With SevenNet-0 (machine-learned potential), we obtain for VNi7Ge2 (I4/mmm) a cell volume per atom of 13 Å³/atom.
Calculations on Zr8FeCoZn2 (I4/mmm) with HSE06 (remark: doubtful) yield a cell volume per atom of 20 Å³/atom.